First-principles data

## HoCoNi2Be2 in Cmmm
r2SCAN results
mass that the first step takes up as Mg: 5.4 %